Calculations on adsorbed Al(CH3CH(CH2)CH3)2Cl on the Al–Ru-terminated (110) surface of RuAl with rev-vdW-DF2 yield an adsorption zero-point energy difference, adsorbed minus free state of -0.07 eV, a net Bader charge of the adsorbate of 0.11 e, a change in work function due to adsorption of one adsorbate per 1.77 nm² of -0.42 eV and a highest-frequency harmonic mode of the adsorbate of 3005 cm⁻¹.
Calculations on a shorted capacitor of polar (Pca21) Hf0.5Zr0.5O2 (001) between W(110) electrodes (8 cation planes thick, ordered alloy, bcc W strained to fit the film, abrupt single-domain model, polarization counted from cubic fluorite, with Ti in place of all the outermost cations at its top interface, at the top electrode) with PBEsol on r2SCAN+rVV10 geometries (remark: the same calculation in r2SCAN+rVV10 missed its lab check; includes any change in the interface's bonding) yield a ferroelectric modulation of the electron barrier height (polarisation away from minus towards the electrode) of -0.32 eV.